Simulation summary

Crystal	Symmetry	System	Method	Result
In3GaSbAs3	R3m	-	MACE-MPA-0 (machine-learned potential)	stiffness matrix element C44 18.30 GPa; Voigt-Reuss-Hill Poisson ratio ν<sub>VRH</sub> 0.313; empirical Vickers hardness estimate 3.216 GPa; longitudinal sound velocity v<sub>l</sub> (polycrystalline) 3.837 km s⁻¹; transverse sound velocity v<sub>t</sub> of the polycrystalline aggregate 2.003 km s⁻¹; Debye temperature (elastic) 215.3 K
In4Ga3P3As4	R3m	+3% uniaxial strain along [0001]	HSE	calculated bandgap 0.47 eV